Computed values

crystal & symmetry & theory & remark & result \\
\hline
monoclinic Ge2SbScTe5 & Cm, no. 8 & PBEsol & doubtful & mean electronic dielectric constant ε_∞ 41.02; direction-averaged n(0) 6.404 \\
tetragonal CdHg2MgTe4 & I-42m, no. 121 & r2SCAN+SOC & doubtful: it includes the strain energy of another functional's geometry & ΔE_f -0.5 eV per atom \\
triclinic CsF6GaRb2 & P-1, no. 2 & r²SCAN & - & electron band mass 0.49 m_e \\
cubic AlInNiPd & F-43m, no. 216 & HSE06 & - & calculated energy band gap 0.0 eV \\